Calculated properties

a free-standing (010) film of 6 cation layers cut from monoclinic (P21/c) ZrO2, at +1.5% biaxial strain, bare; r²SCAN+rVV10 (remark: not checked against measurements); tension-positive in-plane stress of the strain-matched bulk in the direction of the 5.21 Å cell edge: 3.73 GPa; in-plane σ_bulk perpendicular to the 5.21 Å cell edge at the same strain (σ > 0 in tension): 2.51 GPa; absolute in-plane shear stress of the equally strained bulk along the 5.21 Å lattice vector: 0.88 GPa; surface stress component parallel to the 5.21 Å lattice vector (positive = tensile): 2.30 N/m; tension-positive surface stress at right angles to the cell's 5.21 Å side: 7.36 N/m; absolute value of the shear surface stress τ_xy with x parallel to the 5.21 Å lattice vector: 0.37 N/m